Task: estimate the r2SCAN-D4//ωB97X-D3(BJ) result for the process CH2FBr(g) + e⁻ → CHFBr(g) + H⁺(g) + 2e⁻.
Answer: thermochemical threshold energy at 0 K 17.59 eV

Q: What does ωB97X-D3(BJ) give for gaseous InH2(PH3)⁻ (singlet, anion of: dihydrido(phosphine)indium)?
A: The Hirshfeld charge on the In atom is -0.40 e, the least positive Hirshfeld charge on one lone H on the central In is -0.28 e, the most positive Hirshfeld charge on one lone H on the central In is -0.26 e and the Hirshfeld charge on the phosphine ligand is -0.07 e.

Q: What does PBE0-D3(BJ)//ωB97X-D3(BJ) give for the silylation channel of the gas-phase IrH(CO)4 + SiH4 reaction leading to Ir(SiH3)(CO)4 + H2 (remark: not checked against measurements)?
A: The activation enthalpy at 298 K (from separated reactants, singlet path) is 215.6 kJ/mol.

Q: What does optB88-vdW//r2SCAN+rVV10 give for the reaction HfCp2Me2 → Hf(C5H5)Me2* + C5H5* (HfCp2Me2 = bis(cyclopentadienyl)dimethylhafnium) on pristine (100) surface of TiN (cell footprint 1.16 nm²) (remark: r2SCAN+rVV10 missed its lab check on barriers)?
A: The activation barrier (from the adsorbed state) is 1.26 eV and the transition-state energy (relative to the separated reactants) is 0.27 eV.

Q: What does r2SCAN+rVV10 give for the removal of one surface atom as AlI(g) on initially unpassivated aluminum (110) surface with iodine adsorbed to an areal density of 13.3 atoms/nm² (simulation cell with a 0.90 nm² cross-section parallel to the surface) (remark: not checked against measurements; a rebuilt layer, which a real surface needn't reach; an upper bound)?
A: The removal energy (at the easiest site found, with any ligands taken from the surface) is 1.02 eV.

Q: What does ωB97M-V//PBE0-D3(BJ) give for the gas-phase reaction Ti(GeH3)(NMe2)3 → Ti(NMe2)3 + GeH3 (remark: not checked against measurements; unsure, as CCSD(T) disagrees)?
A: The bond dissociation enthalpy at 298 K is 228.5 kJ/mol, the Gibbs energy of reaction at 298 K and 1 bar is 178 kJ/mol, the Gibbs energy of reaction at 500 K and 1 bar is 143 kJ/mol and the Gibbs energy of reaction at 700 K and 1 bar is 109 kJ/mol.

Q: What does r2SCAN+rVV10 give for a surface Al atom (bonded to 6 Ru and 4 Al, and to Cl of the adsorbate; 0.1 Å below the adsorbate-free surface's top heavy atom) beside intact adsorbed WCl6 on bare, unpassivated (110) RuAl (surface concentration Γ = 1.00 nm⁻²) (remark: at best metastable, as a reacted form is lower)?
A: The shortest bond length Al-Ru is 2.49 Å, the longest bond length Al-Ru is 2.64 Å, the shortest bond length Al-Al is 2.80 Å, the longest bond length Al-Al is 2.99 Å and the bond length Al-Cl (to the adsorbate) is 2.54 Å.

Task: estimate the harmonic transition-state theory on r2SCAN+rVV10//rev-vdW-DF2 result for the reaction Ti(C6H6)2* → Ti(cyclo[CCHCHCHCHCH])(C6H6)* + H* on Si-terminated C54-TiSi2(111) precovered with 15.4 Si per nm² (1.82 nm² of surface per periodic cell) (remark: the same calculation in rev-vdW-DF2 missed its lab check on clean surfaces' barriers; the barrier may be too high, as the path starts above the reactants' lowest state; the layer is metastable; the barrier may be too low, as DFT didn't follow the whole path).
Answer: log10 of the reaction probability per collision from the gas (300 °C) 0.0

Q: What does r2SCAN meta-GGA give for the Σ3 (111)[1-10] symmetric tilt grain boundary in bcc Mo?
A: The shortest Mo-Mo distance is 2.44 Å.

Q: What does PBEsol on r2SCAN geometries give for Ag interstitial in hydrogenated amorphous silicon (a-Si:H, 10 at.% H) (defect charge 0, ensemble average over cells) (remark: not checked against measurements; a learned potential made the glass; charge or spin leaves the guest in some cells; a saddle is unconfirmed)?
A: The barrier to migrate 10 Å from its lowest site is 1.05 eV.

Q: What does ωB97M-V//r2SCAN+rVV10 give for 3-hexyne adsorbed on hydroxylated monoclinic HfO2(-111), with 2.3 terminal OH and 2.3 bridging OH per nm² (coverage 0.76 per nm², intact) (remark: not checked against measurements)?
A: The adsorption energy (negative if bound) is -1.00 eV.

Q: What does ωB97X-D3(BJ) give for the product complex of the gas-phase protolysis IrCp(CO)2 + HI → IrI(CO)2 + CpH (singlet state)?
A: The entropy at 298 K and 1 bar relative to the separated reactants is -162.3 J/(mol K) and the total Hirshfeld charge on the first reactant's atoms is 0.24 e.

Q: What does B3LYP-D4/C-PCM give for the aqueous Si-Si cleavage reaction between NH3 and the Si(SiH3)2(OH)-SiH3 cluster model of silicon (3 additional explicit water molecules, 1 M etchant, direct pathway without adduct formation) (remark: this method missed its lab check)?
A: The Gibbs energy rise at 25 °C (between the two points that set ωB97M-V's barrier) is 128.3 kJ/mol.

Q: What does HSE06 on r2SCAN+rVV10 geometries give for an isolated slab with 6 metal-atom layers built from bulk ferroelectric Pca21 ZrO2 in the (100) orientation (c-axis polarization, 2 H2O added to each side of the slab, in-plane cell area 26 Å²) (remark: not checked against measurements; sensitive to the arrangement of H; the k-mesh can miss a band edge)?
A: The ionisation energy (mean of both faces) is 7.14 eV, the electron affinity (mean of both faces) is 1.45 eV and the calculated band gap (counting any surface states) is 5.69 eV.

Q: What does transition-state theory on HSE06-D3(BJ)//r2SCAN+rVV10 give for the reaction N-H* + HfCl4 → N-HfCl3* + HCl at a full inhibitor layer of CF3COOH (bound by CF3COOH + NH2* → C2O2F3* + NH3; 3.4 per nm²), less one molecule per cell, on NH2/NH-terminated amorphous Si3N4 (4.3 NH2/nm², 4.3 NH/nm²) (10 Pa gas pressure, 1.16 nm² cell) (remark: not checked against measurements; its edge-sharing tetrahedra may be unusually reactive; one patch of a glass that a learned potential made; the slab has a lower form; with estimated vibrations)?
A: The log10 of the net rate per site in s⁻¹, ignoring competing reactions (150 °C) is 0.7, the log10 of the net rate per site in s⁻¹, ignoring competing reactions (250 °C) is 0.3 and the log10 of the net rate per site in s⁻¹, ignoring competing reactions (350 °C) is 0.1.

Task: estimate the RPBE result for Cu self-diffusion along the Σ13 (510)[001] symmetric tilt grain boundary in fcc Cu (remark: the same calculation in r2SCAN missed its lab check).
Answer: activation energy including any defect formation (along [001]) 0.36 eV and activation energy including any defect formation (along [1-50]) 1.27 eV

Task: estimate the G₀W₀@r2SCAN + r2SCAN relaxation energies result for a Rh dopant on a Ta site in B-Ta2O5 [C2/c] (remark: less sure for a partly filled d or f shell; the host's gap is unsure; not converged with the cell's size; not checked against measurements).
Answer: transition level above valence band (-1/-2) 2.07 eV and transition level above valence band (-2/-3) 4.64 eV

Task: estimate the scalar-relativistic PBE0 result for a pair of neutral He and Lu atoms in vacuum (lowest-energy state found, with respect to the isolated atoms) (remark: not checked against measurements).
Answer: interaction energy (0.35 Å apart) 648.7 eV, interaction energy (0.4 Å apart) 457.8 eV, interaction energy (0.45 Å apart) 330.3 eV, interaction energy (0.5 Å apart) 242.3 eV, interaction energy (0.6 Å apart) 136.7 eV and interaction energy (0.7 Å apart) 82.10 eV

Task: estimate the r2SCAN meta-GGA result for an interstitial O2 molecule in amorphous In-Ga-Zn oxide (In:Ga:Zn = 3:2:1) (charge -1, as a superoxide ion, with O bonded to In at 2.36 Å, In at 2.55 Å, and O bonded to Ga at 2.03 Å) (remark: a learned potential made the glass).
Answer: O-O bond length 1.321 Å, highest harmonic wavenumber of the defect's atoms, with the host held 1182 cm-1 and mean Bader charge of that O -0.41 e

Q: What does r2SCAN meta-GGA give for cleavage on the (110) plane of LiF [Fm-3m] (cut between atomic planes 1.41 Å apart, with Li and F outermost on both sides)?
A: The rigid separation energy (at a rigid opening of 0.15 Å) is 0.071 J/m², the rigid separation energy (at a rigid opening of 0.3 Å) is 0.240 J/m², the rigid separation energy (at a rigid opening of 0.45 Å) is 0.453 J/m², the rigid separation energy (at a rigid opening of 0.56 Å) is 0.619 J/m², the rigid separation energy (at a rigid opening of 0.6 Å) is 0.680 J/m² and the rigid separation energy (at a rigid opening of 0.8 Å) is 0.967 J/m².

Task: estimate the RPBE-D3//r2SCAN+rVV10 result for ClF3-adsorbed hydroxylated anatase TiO2 (001) surface, 4.7 terminal OH groups/nm² (intact molecule, surface coverage 0.78 nm^-2) (remark: not checked against measurements; partly dissociated, with a bond stretched by over 18%; the real surface's reconstruction is left out).
Answer: adsorption energy (negative if bound) -0.46 eV

Task: estimate the rev-vdW-DF2//r2SCAN+rVV10 result for the reaction Hf* + 4 F* + 4 SiCl4(g) → Hf vacancy + HfCl4(g) + 4 SiFCl3(g) at a top Hf atom (originally bonded to 6 F) on amorphous HfOF2 (simulation cell with a 1.39 nm² cross-section parallel to the surface) (remark: r2SCAN+rVV10 missed its lab check on which materials etch; one site of one small amorphous model).
Answer: overall reaction energy per atom removed 1.17 eV

Task: estimate the RPBE//rev-vdW-DF2 result for the reaction RhCp(CO)2* → Rh(cyclo[CCHCHCHCH])(CO)2* + H* on Rh(111) (remark: this method puts whole depositions too far uphill; a ligand is bound by another atom than usual).
Answer: reaction energy (each species adsorbed separately) -0.12 eV

Task: estimate the CCSD(T)//ωB97X-D3(BJ) result for the process As2H4(g) + e⁻ → AsH2AsH(g) + H⁺(g) + 2e⁻ (parent molecule: diarsane).
Answer: thermochemical threshold energy at 0 K 16.65 eV